Calculated properties

Calculations on the (001) orthorhombic Ca₂InN surface [Cmcm, no. 63] (7.5 Å film) with DFT (PBE) yield a mean distance to the nearest neighbour of 2.517 Å, a distance between the film's outermost nuclei of 5.338 Å and a shortest distance between two atoms of 2.342 Å.

With DFT (PBEsol), we obtain for the (112̄0) trigonal C₂GeSi₂Sn surface [P3m1, no. 156] (3.5 Å film) a mean distance to the nearest neighbour of 1.937 Å, a distance between the film's outermost nuclei of 2.938 Å and a shortest distance between two atoms of 1.772 Å.

Calculations on the (11-20) surface of rhombohedral LaGaO3 [R-3c] (11.2 Å film) with DFT (PBE) yield a mean distance to the nearest neighbour of 2.049 Å, a distance between the film's outermost nuclei of 10.37 Å and a shortest distance between two atoms of 1.907 Å.

Calculations on the (110) thortveitite-type Ge₂In₂O₇ surface (10.5 Å film) with DFT (PBEsol) yield a mean distance to the nearest neighbour of 1.831 Å, a distance between the film's outermost nuclei of 9.792 Å and a shortest distance between two atoms of 1.748 Å.

Calculations on a 2D sheet of rhombohedral In₂Te₃ [R3̄m, no. 166] (1 layer) with PBE+D3(BJ) yield a mean distance to the nearest neighbour of 2.923 Å, a height between the outermost atoms of 7.061 Å and a lattice constant a of 4.189 Å.

Calculations on the (010) surface of Sr2ZnWO6 [P21/c] (5.6 Å film) with DFT (PBEsol) yield a mean distance to the nearest neighbour of 1.935 Å, a distance between the film's outermost nuclei of 4.834 Å and a shortest distance between two atoms of 1.785 Å.

Calculations on the (0001) hexagonal Ga₂Se₃ surface [P6₁22, no. 178] (12.8 Å film) with DFT (PBEsol) yield a mean distance to the nearest neighbour of 2.399 Å, a distance between the film's outermost nuclei of 10.29 Å and a shortest distance between two atoms of 2.361 Å.

With DFT (PBE), we obtain for the (101) tetragonal Bi₂O₂Se surface [I4/mmm, no. 139] (7.5 Å film) a mean distance to the nearest neighbour of 2.328 Å, a distance between the film's outermost nuclei of 5.870 Å and a shortest distance between two atoms of 2.172 Å.

With DFT (PBEsol), we obtain for the (101̄0) rhombohedral AlMg surface [R3̄m, no. 166] (10.5 Å film) a mean distance to the nearest neighbour of 2.838 Å, a distance between the film's outermost nuclei of 9.347 Å and a shortest distance between two atoms of 2.742 Å.

With DFT (PBE), we obtain for the (112̄0) A7 Sb surface (4.4 Å film) a mean distance to the nearest neighbour of 2.907 Å, a distance between the film's outermost nuclei of 1.821 Å and a shortest distance between two atoms of 2.907 Å.

Calculations on the (0001) surface of C40 NbSi2 [P6422] (4.4 Å film) with DFT (PBEsol) yield a mean distance to the nearest neighbour of 2.565 Å, a distance between the film's outermost nuclei of 2.300 Å and a shortest distance between two atoms of 2.565 Å.

With DFT (PBEsol), we obtain for the (100) tetragonal HfO₆Sr₂Zr surface [I4/m, no. 87] (11.5 Å film) a mean distance to the nearest neighbour of 2.114 Å, a distance between the film's outermost nuclei of 10.50 Å and a shortest distance between two atoms of 1.924 Å.

With PBE+D3(BJ), we obtain for a sheet of HfSnS4 [P2/m] (1 layer) a mean distance to the nearest neighbour of 2.551 Å, a height between the outermost atoms of 2.944 Å, a lattice constant a of 3.628 Å and a lattice constant b of 6.359 Å.

With DFT (PBE), we obtain for the (001) orthorhombic GeMoSi surface [Cmcm, no. 63] (11.6 Å film) a mean distance to the nearest neighbour of 2.584 Å, a distance between the film's outermost nuclei of 9.642 Å and a shortest distance between two atoms of 2.546 Å.

With DFT-LDA, we obtain for a thin (001)-oriented layer of FRb (about 11 Å thick, with Ag for the outermost Rb) a mean distance to the nearest neighbour of 2.400 Å, a height between the outermost atoms of 7.765 Å and a distance from a replaced site to the nearest atom of the rest of the film of 2.275 Å.

Calculations on a 2D sheet of S₉Sb₈Te₃ with DFT (PBE) yield a mean distance to the nearest neighbour of 2.586 Å, a height between the outermost atoms of 5.148 Å, a lattice constant a of 7.939 Å, a lattice constant b of 11.19 Å, a mean distance from Te to its 3 nearest neighbours of 3.061 Å and a mean distance from S to its 3 nearest neighbours of 2.711 Å.